First-principles data

alpha-Al2O3, O monovacancy (V_{O}), charge +1, spin 1/2, about C2 symmetry, nucleus: Al with 5 O at 1.84 to 1.95 Å, with the most spin, mean of 2 alike by r2SCAN on HSE06 geometries => quadrupole coupling eQVzz/h of ²⁷Al 6.71 MHz, net spin on the atom (in its Voronoi cell) 0.215 electrons
AlN, P incorporated on the Al sublattice (P_{Al}), charge -1, spin 1/2, about Cs symmetry, nucleus: Al with 4 N at 1.87 to 1.94 Å, 3.09 Å from the atom with the most spin, mean of 2 alike by r2SCAN on HSE06 geometries (remark: this charge is never the stable one) => quadrupole coupling eQVzz/h of ²⁷Al 3.73 MHz, net spin on the atom (in its Voronoi cell) 0.006 electrons